Calculated properties

r2SCAN gives SnCd5S4Se2 (P-3m1, No. 164) a cell parameter a of 3.957 Å, a cell length c of 19.33 Å, a crystal density of 6.125 g/cm^3 and a mean nearest-neighbour distance of 2.779 Å.
HSE06 gives Ba2KSbO (P4/mmm, No. 123) a cell parameter a of 5.395 Å, a cell length c of 5.273 Å, a crystal density of 4.884 g/cm^3 and a mean nearest-neighbour distance of 2.888 Å.
r2SCAN predicts that Al5Ni (C2/m, No. 12) has a cell parameter a of 4.704 Å, a cell parameter along the b axis of 8.269 Å, a cell length c of 4.730 Å, a crystal density of 3.703 g/cm^3, a mean nearest-neighbour distance of 2.696 Å and a β angle of the conventional unit cell of 109.4 deg.
r2SCAN predicts that δ′-NbN (P63/mmc, No. 194) (uniaxial strain ε = -0.8% along [0001]) has a cell parameter a of 2.974 Å, a cell length c of 5.539 Å, a crystal density of 8.370 g/cm^3, a mean nearest-neighbour distance of 2.206 Å, a min. N–1NN distance of 2.206 Å and a d_max from N to its first coordination shell of 2.206 Å. In the lab, unstrained NbN (hexagonal) shows a density of 8.43 g/cm³. In the lab, unstrained NbN (δ', anti-NiAs type, P63/mmc) shows a = 2.968, c = 5.535 Å (nominal formula, NbNx).
HSE06 gives Sc2GaAlN4 (P4/mmm) (at 7.5 GPa) a cell parameter a of 3.037 Å, a cell length c of 8.617 Å, a crystal density of 5.070 g/cm^3, a mean nearest-neighbour distance of 2.117 Å, a min. N–1NN distance of 2.087 Å and a d_max from N to its first coordination shell of 2.222 Å.
HSE06 predicts that β-CuCNS (R3m) has a cell parameter a of 3.891 Å, a cell length c of 16.42 Å, a crystal density of 2.814 g/cm^3, a mean nearest-neighbour distance of 1.476 Å and an average Cu nearest-neighbor distance of 1.927 Å. Experiment gives it a = 3.856, c = 16.453 Å (β, 3R, single crystal, X-ray diffraction). Experiment gives CuCNS (phase not stated) a density of 2.85 g/cm³ (described as amorphous powder).
r2SCAN gives ordered Hf0.5Zr0.5O2 (I-4m2, No. 119) (biaxially strained by -1.5% in the (001) plane) a cell parameter a of 3.936 Å, a cell length c of 10.80 Å, a crystal density of 6.622 g/cm^3, a mean nearest-neighbour distance of 2.043 Å, a min. O–1NN distance of 2.037 Å and a d_max from O to its first coordination shell of 2.177 Å.
r2SCAN predicts that AlGaScN3 (I4mm, No. 107) (at 8 GPa) has a cell parameter a of 3.021 Å, a cell length c of 12.52 Å, a crystal density of 5.337 g/cm^3, a mean nearest-neighbour distance of 2.013 Å, a min. Sc–1NN distance of 2.138 Å and a d_max from Sc to its first coordination shell of 2.181 Å.
r2SCAN predicts that stannite Cu2CdSnS4 (I-42m) has a cell parameter a of 5.582 Å, a cell length c of 10.88 Å, a crystal density of 4.764 g/cm^3, a mean nearest-neighbour distance of 2.356 Å and an average distance between Cu and its 4 nearest neighbours of 2.311 Å. As measured, Cu2CdSnS4 (I-42m) has a = 5.587, c = 10.833 Å (stannite, 300 K) and a density of 4.77 g/cm³ (tetragonal, X-ray density).
r2SCAN gives HfSc2C2 (Immm, No. 71) a cell parameter a of 3.282 Å, a cell parameter along the b axis of 4.659 Å, a cell length c of 10.03 Å, a crystal density of 6.334 g/cm^3, a mean nearest-neighbour distance of 2.289 Å and an average distance between Sc and its 4 nearest neighbours of 2.317 Å.
r2SCAN gives LiCsTeCl6 (P312, No. 149) (at 6 GPa) a cell parameter a of 6.522 Å, a cell length c of 6.264 Å, a crystal density of 3.455 g/cm^3, a mean nearest-neighbour distance of 2.531 Å, a min. Cs–1NN distance of 3.158 Å and a d_max from Cs to its first coordination shell of 3.158 Å.
r2SCAN predicts that ordered Zr0.5Ti0.5Si (Pmn21, No. 31) has a cell parameter a of 3.716 Å, a cell parameter along the b axis of 6.751 Å, a cell length c of 5.172 Å, a crystal density of 4.998 g/cm^3, a mean nearest-neighbour distance of 2.534 Å and a minimum Ti–neighbor distance d_min of 2.581 Å.